We ran GAM on ZrRh2Ni (space group P4/mmm) and found that its near-Fermi-level density of states (DOS, window half-width ≈ 0.2 eV) is 1.289 states/eV per atom and its Fermi-surface average of vF is 2.606 10⁵ m/s.